{"formula": "AsEt3 adsorbed on hydroxylated α-Al2O3(0001), with 15.3 bridging OH per nm²", "case": "molecularly adsorbed at 0.73 per nm²", "xc": "ωB97M-V//r2SCAN+rVV10", "remark": "not checked against measurements", "adsorbate binding energy E_b (more negative = stronger binding) [eV]": -0.77}
{"formula": "AlClI* → AlCl* + I* on the Al-terminated θ-CuAl₂(001) surface", "xc": "optB88-vdW//rev-vdW-DF2", "remark": "this method puts whole depositions too far uphill", "reaction energy with each species adsorbed separately [eV]": 0.29}
{"formula": "metathesis reaction MoO₂Br₂ + AlCl₃ → MoO₂BrCl + AlBrCl₂ in the gas phase", "xc": "collision-limit rate theory on PW6B95-D3(BJ)//ωB97X-D3(BJ)", "remark": "not checked against measurements; no saddle was found, and the real rate may be far lower", "common logarithm of an upper bound on the second-order rate coefficient in cm³ molecule⁻¹ s⁻¹ at 100 °C in the infinite-pressure limit": -10.0, "common logarithm of an upper bound on the second-order rate coefficient in cm³ molecule⁻¹ s⁻¹ at 200 °C in the infinite-pressure limit": -9.9, "common logarithm of an upper bound on the second-order rate coefficient in cm³ molecule⁻¹ s⁻¹ at 300 °C in the infinite-pressure limit": -9.8, "common logarithm of an upper bound on the second-order rate coefficient in cm³ molecule⁻¹ s⁻¹ at 400 °C in the infinite-pressure limit": -9.7}
{"formula": "junction of two (0001)-oriented hexagonal close-packed ruthenium crystals separated by 4 atomic planes of (001)-oriented HfN in the sodium chloride structure", "case": "written from the bottom layer up, lattice-matched with 5:3:5 surface cells, strains up to 2.3%, close-packed rows misoriented by 14° at the lower interface and 14° at the upper", "xc": "RPBE", "remark": "the same calculation in r2SCAN missed its lab check; an idealized interface", "work of adhesion per unit area of the upper Ru to the HfN [J/m^2]": 1.98}
{"formula": "a-Si₃N₄ surface bearing 4.3 NH₂ groups and 4.3 NH groups per nm²", "case": "Mo(C6H6)2 adsorbed on a full inhibitor layer of acetic acid (bound by AcOH + NH2* → C2H3O2* + NH3; 4.3 per nm²), less one molecule per cell,, A = 1.16 nm² per cell", "xc": "r2SCAN+rVV10", "remark": "not checked against measurements; a structure isn't fully relaxed; one patch of a glass that a learned potential made; the slab has a lower form", "non-dissociative adsorption energy (negative if bound) [eV]": -0.82}
{"formula": "diamond cubic silicon", "case": "nitrogen on a lattice site (N_Si), charge +1, atom: Si with 1 N at 2.02 Å and 3 Si at 2.41 Å, 2.0 Å from the defect", "xc": "PBEsol ΔSCF on r2SCAN geometries", "remark": "such values missed their lab check; one k-point can split like atoms by about 0.3 eV; the frozen core may make Si's shifts 10 to 20% too large; less sure, as charge may have moved towards the hole", "Si 2p BE shift vs. pristine crystal [eV]": 1.31}
{"formula": "*Ti(NH)Cl₄ + *H → *Ti(NH)Cl₃ + *HCl on the mixed N/Ti-terminated TiN(100) surface", "xc": "optB88-vdW//rev-vdW-DF2", "remark": "the same calculation in rev-vdW-DF2 missed its lab check; only an estimate, as no saddle converged; a reactant or product has no intact minimum", "E_act vs. separately adsorbed reactants [eV]": 1.54}
{"formula": "β-Ga2O3", "sg": "C2/m", "case": "Fe on Ga's site, in its lowest form at each charge", "xc": "DD-r2SCAN", "remark": "not checked against measurements", "defect relaxation volume for q = 0 [Å3]": 1.9}
{"formula": "product complex of the gas-phase protolysis Ir(acac)(CO)2 + HI → IrI(CO)2 + Hacac", "case": "singlet; Hacac: acetylacetone (enol), acac: acetylacetonate", "xc": "ωB97X-D3(BJ)", "S − S(separated reactants) at 298 K and 1 bar [J/(mol K)]": -129.5, "net Hirshfeld charge on the first reactant moiety [e]": 0.12}
{"formula": "exchange reaction Ir(acac)(CO)₂ (g) + SiCl₄ (g) → IrCl(CO)₂ (g) + SiCl₃OC(CH₃)(CHC(CH₃)(O)) (g)", "case": "acac: acetylacetonate", "xc": "ωB97X-D3(BJ)", "entropy of the singlet transition state for step 2 of 2 relative to the separated reactants at 298 K and 1 bar [J/(mol K)]": -194.2, "zero-point part of the activation enthalpy with respect to the separated reactants in step 2 of the 2-step singlet mechanism [kJ/mol]": 3.2}
{"formula": "the gas-phase dissociation YCl2(SMe)⁻ → YCl(SMe)⁻ + Cl", "xc": "ωB97M-V//ωB97X-D3(BJ)", "remark": "not checked against measurements", "ΔE_diss(0 K) [eV]": 5.34}
{"formula": "gaseous AlF(NMe2)2", "xc": "r2SCAN+rVV10", "dimerisation energy per dimer, negative if bound [eV]": -2.74}
{"formula": "gaseous CrMe2", "case": "name: dimethylchromium", "xc": "CCSD(T)//ωB97X-D3(BJ)", "remark": "not checked against measurements", "IE_v [eV]": 7.96, "adiabatic IP (cation undergoes rearrangement) [eV]": 6.34, "EA_v [eV]": 0.37, "adiabatic electron affinity (AEA) [eV]": 0.95, "anion vertical electron detachment energy (VEDE) [eV]": 1.46}
{"formula": "amorphous gallium-zinc oxide (1:2 Ga:Zn)", "case": "O atom (bonded to 3 Ga; to 3 Ga and 1 Zn without the defect; 2.54 Å from the defect) at an O vacancy holding one H (charge -1; as H on metal; the missing O was bonded to 2 Ga and 1 Zn; nearest metals Ga at 1.6 Å, Ga at 1.7 Å, Zn at 2.1 Å, Zn at 2.6 Å and Zn at 3.5 Å)", "xc": "DFT-r2SCAN", "remark": "such values missed their lab check; a learned potential made the glass; metals trap two of the electrons, and in HSE06 such forms are almost never as stable as charge +1", "C_Q (e²qQ/h) of ¹⁷O [MHz]": 5.25, "quadrupolar asymmetry parameter η_Q": 0.35}
{"formula": "a-In–Ga–Zn–O with cation ratio In:Ga:Zn = 5:1:3", "case": "Ga atom (bonded to 5 O; 3.85 Å from the defect) at an O vacancy (charge +2; the missing O was bonded to 1 Ga and 2 Zn; nearest metals Zn at 2.4 Å, Ga at 2.5 Å, Zn at 2.7 Å, Zn at 3.0 Å and Zn at 3.4 Å)", "xc": "DFT-r2SCAN", "remark": "not checked against measurements; a learned potential made the glass; includes a lasting rearrangement of the glass; without the cell's charged background, about 0.2 eV higher per unit of positive charge; with the core hole its sign may differ", "initial-state ΔBE(Ga 1s) vs. the Ga mean in the defect-free film [eV]": 0.36, "initial-state ΔBE(Ga 1s) vs. the same atom without the defect [eV]": 0.15}
{"formula": "stack of α-In2Se3-type Ga2Se3 (fourfold side up), α-In2Se3-type Ga2Se3 (fourfold side down) and α-In2Se3-type Ga2Se3 (fourfold side down) (bottom to top) in AcBbA BaAcB AbBcA stacking", "case": "sites labeled bottom to top, uppercase for anions and lowercase for cations", "xc": "DFT (LDA)", "remark": "not checked against measurements; rough, as the gap is nearly or fully closed", "energy of the valence band top measured from the vacuum level above [eV]": -6.173, "conduction band edge E_c relative to the vacuum level on the upper side [eV]": -6.174}